formula & space group & method & result \\
\hline
Al$_{2}$GaCa$_{6}$ & Immm & r2SCAN & elastic stiffness C11 53.5 GPa; elastic stiffness C12 15.2 GPa; elastic stiffness C13 19.1 GPa; elastic stiffness C22 61.6 GPa; elastic stiffness C23 14.8 GPa; elastic stiffness C33 40.0 GPa \\
Ag$_{2}$BaSiSeS$_{3}$ & P1 & r2SCAN & elastic stiffness C11 68.4 GPa; elastic stiffness C12 33.7 GPa; elastic stiffness C13 31.9 GPa; elastic stiffness C22 64.3 GPa; elastic stiffness C23 33.1 GPa; elastic stiffness C33 82.0 GPa \\
Ru$_{3}$Tb$_{2}$Ge$_{5}$ & Ibam & r2SCAN & elastic stiffness C44 92.2 GPa; elastic stiffness C55 60.4 GPa; elastic stiffness C66 73.5 GPa \\
monazite-type SrSeO$_{4}$ & - & r2SCAN & elastic stiffness C46 -7.0 GPa \\
NbYSi & I4/mmm & r2SCAN & elastic stiffness C11 140 GPa; elastic stiffness C12 132 GPa; elastic stiffness C13 53.6 GPa; elastic stiffness C33 197 GPa; elastic stiffness C44 73.2 GPa; elastic stiffness C66 104 GPa \\
Mg3N2 & R-3c & r2SCAN & elastic stiffness C11 254 GPa; elastic stiffness C12 75.6 GPa; elastic stiffness C13 59.0 GPa; elastic stiffness C33 209 GPa; elastic stiffness C44 84.4 GPa; elastic stiffness C14 13.2 GPa \\
Sr2HgF6 & Immm & r2SCAN & elastic stiffness C11 122 GPa; elastic stiffness C12 56.6 GPa; elastic stiffness C13 67.5 GPa; elastic stiffness C22 135 GPa; elastic stiffness C23 58.2 GPa; elastic stiffness C33 124 GPa \\
YNiPt & Imma & r2SCAN & elastic stiffness C44 70.4 GPa; elastic stiffness C55 78.7 GPa; elastic stiffness C66 55.3 GPa \\